First-principles data

Compound, Space group, Case, Method, Remark, Maximum zone-center phonon frequency (no LO-TO splitting) [cm-1]
Pb2BeSn2Te5, "P4mm, #99", -, PET-MAD-S 1.6 (machine-learned potential), without LO-TO splitting, 381
Mo2Ru3Co, "Cm, #8", -, SevenNet-l3i5 (machine-learned potential), without LO-TO splitting, 241
Ba2ScTaO6, P4/mmm, +1% biaxial strain in the (110) plane, DFT (PBE), without LO-TO splitting, 696
HfSiSe, P4/nmm, +2% biaxial strain in the (001) plane, PET-OMat-S (machine-learned potential), without LO-TO splitting, 323